Simulation summary

Crystal & Case & Theory & Remark & Result \\
\hline
non-crystalline SiO2 with free OH at an areal density of 1.4 nm⁻² & etch step (*O)3SiF + HF(g) + HF(g) → (*O)2SiF2 + *OH + HF(g) (HF breaking the Si-O back bond, with a second HF as the proton's relay), at the Si atom initially bonded to one F (1.58 Å) and three O (1.63, 1.63, 1.65 Å), 1.65 Å bond cleaved, 1.45 nm² surface cell & r2SCAN+rVV10 & a lower adsorbed state, with the proton already passed, may exist; one patch of a glass that a learned potential made; one site of one small amorphous model; the surface is metastable, as it has a lower form & zero-point contribution to the pre-reaction co-adsorption energy of the two molecules 0.17 eV \\
silicon (100)-(2×1) with a single hydrogen on each dimer atom & etch step (*Ge)(*Si)(*SiH)SiF + HF(g) + H2O(g) → (*Si)(*SiH)SiF2 + *GeH + H2O(g) (HF breaking the Si-Ge back bond, with H2O as the proton's relay; Ge in place of one of the site's Si neighbours), simulation cell with a 1.18 nm² cross-section parallel to the surface & r2SCAN+rVV10 & - & zero-point energy correction to the co-adsorption energy of the reactant pair before reaction 0.18 eV; zero-point energy correction to the reaction energy, from separated reactants to separated products 0.01 eV \\
F-terminated m-ZrO2(-111) (18.0 F nm⁻²) & etch step *ZrF5 + *O + HF(g) + H2O(g) → *ZrF5-F + *O-H + H2O(g) (HF splitting its H-F bond over ZrF5 and O, with H2O as the proton's relay), simulation cell with a 1.33 nm² cross-section parallel to the surface & r2SCAN+rVV10 & the surface is metastable, as it has a lower form & zero-point energy correction to the co-adsorption energy of the reactant pair before reaction 0.22 eV \\